Q: What does GGA-PBEsol give for the As_{O} defect in corundum-type Ga₂O₃ (1 in 24)?
A: The calculated gap between filled and empty levels is 0.252 eV.

Task: estimate the r²SCAN result for the neutral Y_{Ru} defect in rhombohedral Y₄RuIr₂ (space group R3̄m) (28-atom cell, from the pure elements).
Answer: defect formation energy 1.95 eV

Task: estimate the GGA-PBEsol result for rhombohedral IrRhCoNi (space group R3m).
Answer: bulk modulus 277 GPa

Task: estimate the BLYP result for orthorhombic CaCuIn₂(010) surface (space group Cmcm) (16.0 Å film).
Answer: calculated band gap 0.00 eV

Task: estimate the r²SCAN+rVV10 result for tetragonal Ti₄CoAg₃ (space group P4/mmm).
Answer: calculated band gap 0.00 eV

Task: estimate the r²SCAN+SOC result for monoclinic Mg₂Pb₄Se₅I (space group P2/m) (close pair) (remark: doubtful: the cells may differ in a second way, such as a distortion that only some of them made, so their differences needn't come from the stated change).
Answer: interaction energy of the pair (negative for attraction) -0.212 eV

Task: estimate the r²SCAN result for monoclinic Cu₅Si (space group Cm).
Answer: lattice constant a 9.296 Å, lattice constant b 2.636 Å and lattice constant c 5.915 Å

Q: What does r²SCAN give for monoclinic CuIrS₂ (space group P2₁/m)?
A: The energy of formation is -0.39 eV per atom.

Q: What does DFT-LDA give for L12 TiRh₃(111) surface (13.2 Å film)?
A: The density of states within about 0.2 eV of the Fermi level is 1.050 states/eV per atom.

Task: estimate the HSE12 result for monoclinic SrSeO₃(100) surface (space group P2₁/m) (16.9 Å film).
Answer: electron affinity 0.70 eV

Q: What does HSEsol give for tetragonal Ti₂Ag (space group I4/mmm)?
A: The calculated band gap is 0.00 eV.

Q: What does r²SCAN give for orthorhombic ScZr₂In₃ (space group Cmmm)?
A: The density of states within about 0.4 eV of the Fermi level is 0.732 states/eV per atom.

Task: estimate the r²SCANh result for tetragonal Ba₂UMnS₄O₂ (space group I4/mmm) (remark: doubtful).
Answer: calculated band gap 1.33 eV

Q: What does MS-PBEl give for hexagonal TiRhP (space group P6̄2m)?
A: The calculated band gap is 0.00 eV.

Task: estimate the r²SCAN result for the neutral Snᵢ defect in trigonal ordered Sn₀.₅Ge₀.₄₃₇₅Si₀.₀₆₂₅ (space group P3m1) (48-atom cell).
Answer: largest shift of a host atom 2.040 Å

Task: estimate the HSE result for 1T-Li₂NiO₂(0001) surface (9.9 Å film).
Answer: net moment 0.40 μB per atom

Task: estimate the HSE result for the Al_{Si} defect in cubic Pd₂Si (space group Fm3̄m) (1 in 8).
Answer: density of states within about 0.4 eV of the Fermi level 0.361 states/eV per atom

Task: estimate the r²SCAN+SOC result for tetragonal ZrTiAs(100) surface (space group I4/mmm) (5.6 Å film) (remark: doubtful: it includes the strain energy of another functional's geometry).
Answer: surface energy 1.99 J/m²

Task: estimate the r²SCAN result for substitutional vanadium on the tantalum site (site 1 of 4) in tetragonal Ta₅Mo₃ (space group I4mm) (1 in 20).
Answer: lattice constant a 4.544 Å, lattice constant c 13.07 Å, mean distance from the doped site to its 14 nearest neighbours 2.967 Å and change in volume per atom -0.791 %

Q: What does r²SCAN+SOC give for the P_{S} defect (next to 1 Cu and 3 In) in rhombohedral CuInS₂ (space group R3m) (1 in 14)?
A: The substitution energy is 0.36 eV.

Q: What does GGA-PBEsol give for the neutral Sn_{Zr} defect (site 2 of 2) in monoclinic ZrSnS₂Se₂ (space group Cm) (24-atom cell)?
A: The calculated gap between filled and empty levels is 0.065 eV.

Task: estimate the GGA-PBEsol result for AlB2-type ThSi₂(101̄1) surface (10.7 Å film).
Answer: surface energy 1.12 J/m²

Q: What does SevenNet-0 (machine-learned potential) give for trigonal Ru₃CuAl₂ (space group P3̄m1)?
A: The lowest optical phonon at the zone centre (negative if imaginary) is 26.88 cm⁻¹.

Q: What does r²SCAN+rVV10 give for FePd3Cu (space group Cmcm) (remark: doubtful: it includes the strain energy of another functional's geometry)?
A: The energy of formation is -0.16 eV per atom.

Task: estimate the r²SCAN result for the Si_{Tl} defect (site 2 of 2) in rhombohedral CoTl₂GeO₆ (space group R3) (1 in 8).
Answer: lattice constant a 5.366 Å, lattice constant c 13.37 Å, mean distance from the doped site to its 3 nearest neighbours 1.767 Å and change in volume per atom -2.352 %

Q: What does rVV10 give for monoclinic W₃MoSSe₇ (space group Pm)?
A: The calculated widest gap near the Fermi level is 0.844 eV and the calculated gap between filled and empty levels is 0.844 eV.

Q: What does r²SCAN+D4+SOC give for the (001) surface of Au5Cu4Ga2 (space group C2/m) (9.6 Å film)?
A: The density of states within about 0.2 eV of the Fermi level is 0.337 states/eV per atom.

Q: What does DFT-LDA give for the (110) surface of Pt4NiAg (space group P4/mmm) (7.8 Å film)?
A: The density of states within about 0.2 eV of the Fermi level is 1.478 states/eV per atom, the spin polarisation near the Fermi level is -22.16 % and the largest spin moment on one atom is 0.680 μB.

Task: estimate the MS-PBEl result for a neutral S-on-Sb antisite in La3Sb2S (space group P-3m1) (24-atom cell).
Answer: density of states within about 0.4 eV of the Fermi level 0.379 states/eV per atom

Task: estimate the GGA-PBEsol result for tetragonal ordered In₀.₅Al₀.₅S(100) surface (space group I4/mcm) (3.9 Å film).
Answer: ionization potential 5.54 eV

Task: estimate the HSE result for hexagonal MgZrSe₂ (space group P6₃/mmc).
Answer: calculated band gap 0.67 eV

Q: What does HSE give for the (100) surface of Rh2CoSb (space group I4/mmm) (5.9 Å film)?
A: The density of states within about 0.2 eV of the Fermi level is 0.502 states/eV per atom, the spin polarisation near the Fermi level is 4.17 % and the largest spin moment on one atom is 2.401 μB.